DFT results

Q: What does r2SCAN with spin-orbit coupling give for hexagonal BaZrSe3 (P63/mmc)?
A: The E_inv (r2SCAN, negative for inverted bands) is -0.03 eV.

Q: What does r2SCAN with spin-orbit coupling give for ordered Hg0.5Cd0.5Te (Cmmm, No. 65)?
A: The E_inv (r2SCAN, negative for inverted bands) is 0.19 eV.

Q: What does r2SCAN with spin-orbit coupling give for PdPbO2 (Imma, No. 74)?
A: The E_inv (r2SCAN, negative for inverted bands) is 0.73 eV.

Task: estimate the r2SCAN with spin-orbit coupling result for PtPbO2 (Imma, No. 74).
Answer: E_inv (r2SCAN, negative for inverted bands) 0.08 eV